First-principles data

K4Na2Hg3PbSn2 [Cmcm, No. 63] | r²SCAN+rVV10 | net moment 0.00 μB/atom
LaBiSnS5 [P21/m, No. 11] | r²SCAN+rVV10 | energy of formation -1.09 eV/atom
ordered Ta0.5Nb0.5Os4 [C2, No. 5] | r²SCAN | bulk modulus 361 GPa
Ni4RhTaO8 [Immm, No. 71] | r²SCAN+U | largest altermagnetic splitting 0.22 eV | mean altermagnetic splitting 0.033 eV | lead of the best altermagnetic order over the best other 22.9 meV per magnetic atom